DFT results

formula & space group & functional & remark & maximum zone-center phonon frequency (no LO-TO splitting) [1/cm] \\
\hline
AuPbSnI7 & P1, #1 & PBEsol & without LO-TO splitting & 187 \\